First-principles data

Calculations on Si6GeC5 (P31m) (under uniaxial strain of +3% in the [11-20] direction, other dimensions fixed) with DFT (PBE) yield a mh* (harmonic average over directions) of 0.519 m₀, a ΔE vs. the undeformed cell of 11.80 meV per atom and an axial stress under uniaxial loading (tensile positive) of 10.63 GPa.
Calculations on NaAuBr2 (R-3m) (on the lattice of AgAuBr2) with DFT (r2SCAN) yield a mean nearest-neighbor separation of 2.875 Å and an average distance from the Na site to its 6 nearest neighbors of 2.910 Å.
Calculations on NbGeO4 (Cmmm) with MACE-MPA-0 (machine-learned potential) yield a formation enthalpy of -2.16 eV atom⁻¹.
Calculations on Na2YAgBr6 (Fm-3m) with r2SCAN+rVV10 (remark: doubtful: it includes the strain energy of another functional's geometry) yield a formation enthalpy of -1.66 eV atom⁻¹.
Calculations on Ga3Al3N4Sb2 (P3m1) (at p = 2 GPa) with rev-vdW-DF2 yield a cell volume per atom of 15.2 Å^3/atom.
Experiment gives unstrained BaTiO3 (P4mm) an electronic permittivity of 5.76 (approximate, square of visible refractive index 2.4). Experiment gives unstrained BaTiO3 (orthorhombic, Amm2) a refractive index of 2.395 (at 589 nm, least principal value). Calculations on barium titanium oxide (BaTiO3) (Amm2) (+2% strain applied along the [010] axis) with DFT (PBE) yield a lowest optical phonon frequency at Γ (imaginary shown as negative) of 131.8 cm⁻¹, a direction-averaged optical dielectric constant of 5.377 and a long-wavelength index of refraction (isotropic average) of 2.319.
With GFN1-xTB (tight binding), we obtain for lead germanide (PbGe9) (Imm2) a lowest optical phonon frequency at Γ (imaginary shown as negative) of 29.28 cm⁻¹.
Calculations on SnGe8Si (Cm) with DFT (PBEsol) (remark: doubtful) yield a ΘD (elastic) of 339.2 K.